rock-salt SiC in Fm-3m / DFT (PBE) / unit-cell edge length a: 4.055 angstrom / mass per unit volume: 3.995 g/cm³ / mean nearest-neighbor separation: 2.027 angstrom / shortest interatomic distance: 2.027 angstrom; vs experiment: SiC (6H, P63mc): density = 3.21 g/cm³